According to PBEsol ΔSCF on r²SCAN geometries, the vacancy–C complex (V<sub>O</sub>–C<sub>O</sub>) in HZO in Pc (polar orthorhombic phase, Hf and Zr in alternate (001) planes, charge -2, on the O site with 2 Hf at 2.13 to 2.25 Å and 2 Zr at 2.13 to 2.26 Å and the O site with 2 Hf at 2.12 to 2.24 Å and 2 Zr at 2.15 to 2.26 Å, atom: Zr with 1 C at 2.10 Å and 5 O at 2.12 to 2.27 Å, 2.1 Å from the defect) (remark: such values missed their lab check, which had only other elements) has a Zr 3d binding energy shift with respect to the pristine bulk of -2.00 eV.
At the r²SCAN ΔSCF on HSE06 geometries level, a Zr atom (bonded to 6 O at 2.00 to 2.23 Å; 1.2 Å into the orthorhombic Hf0.5Zr0.5O2 from the interface) in a stack of orthorhombic Hf0.5Zr0.5O2(100) on amorphous SiO2 (remark: atoms' shifts narrowly missed their lab check; one small model of the interface; the alloy is an ordered stand-in) shows a ΔE<sub>B</sub>(Zr 3d) relative to the average in the orthorhombic Hf<sub>0.5</sub>Zr<sub>0.5</sub>O<sub>2</sub> interior of -0.24 eV.
At the PBEsol ΔSCF on r²SCAN geometries level, the H–Cl complex (H<sub>i</sub>–Cl<sub>O</sub>) in monoclinic zirconia in P2<sub>1</sub>/c (charge +2, on the O site with 3 Zr at 2.05 to 2.16 Å, atom: Zr with 6 O at 2.04 to 2.27 Å and 1 Cl at 2.68 Å, 2.7 Å from the defect) (remark: such values missed their lab check, which had only other elements) shows a Zr 3d binding energy shift with respect to the pristine bulk of 0.49 eV.